When NiRh2Ti in No. 123 is calculated with HISS, the density of states within about 0.4 eV of the Fermi level is 0.574 states/eV per atom.
When the (10-11) surface plane of Y3Se2 in No. 167 (11.3-Å-thick slab) is calculated with r2SCAN meta-GGA, the surface energy is 0.85 J/m2.
We ran DFT (PBEsol) on Fe6PdPt in P4/mmm and found that its net moment is 2.07 μB/atom.
When a neutral Cd-on-Sr antisite in Rb2SrCdAs2 in P-4m2 (24-atom cell, from the pure elements) is calculated with HSE06 hybrid DFT (remark: doubtful: it includes the strain energy of another functional's geometry), the defect formation energy is 1.47 eV.
We ran DFT-LDA on a N substitutional on C (N_C) in AlYCO in No. 186 (substituted fraction x = 1/8) (remark: doubtful: it includes the strain energy of another functional's geometry) and found that its substitution energy is -1.90 eV.
When an isolated sheet of La2GeI2 in No. 164 (number of layers: 2) is calculated with PBEsol+D3 (remark: doubtful: the gap is so narrow that the bands may be inverted), the mean electron mass is 0.20 m_e.
When K3Ag3Os3I2Cl16 in P1 (far pair) is calculated with DFT (PBEsol), the lattice constant a is 9.288 Å, the lattice constant b is 9.308 Å, the lattice constant c is 9.807 Å and the shortest distance between the two I atoms is 4.527 Å.
When Pb substituting for Cu in YCuW2O8 in P2/c (1 in 4) is calculated with PBEsol+U, the net spin moment of the cell is 1 μB and the largest spin moment on one atom is 0.183 μB.
We ran r2SCAN+rVV10 on the (001) surface plane of V2NiO6 in No. 15 (8.0-Å-thick slab) and found that its net moment is 0.22 μB/atom.
We ran MACE-MPA-0 (machine-learned potential) on the (010) surface of MgLa2Co2 in Immm (8.6 Å film) and found that its surface energy is 0.81 J/m2.
When the (10-10) surface plane of Ni3Ta in No. 194 (8.8-Å-thick slab) is calculated with DFT (PBEsol), the work function is 4.68 eV.
We ran HSE06 hybrid DFT on the (11-20) surface of NbPtCu in P-6m2 (4.3 Å film) and found that its density of states within about 0.2 eV of the Fermi level is 0.747 states/eV per atom.
When the (0001) surface plane of Sn7In6 in No. 166 (10.1-Å-thick slab) is calculated with r2SCAN meta-GGA, the density of states within about 0.2 eV of the Fermi level is 0.491 states/eV per atom.
We ran TASK on ZnC in No. 194 and found that its density of states within about 0.4 eV of the Fermi level is 0.125 states/eV per atom.
When the (11-20) surface of Ge2SeTe in R3m (6.1 Å film) is calculated with DFT-LDA, the electron affinity is 4.42 eV.
We ran MACE-MPA-0 (machine-learned potential) on a Ba substitutional on Ca (Ba_Ca) (18-fold site) in In4Mg7Ca3 in No. 2 (substituted fraction x = 1/6) and found that its substitution energy is -0.13 eV.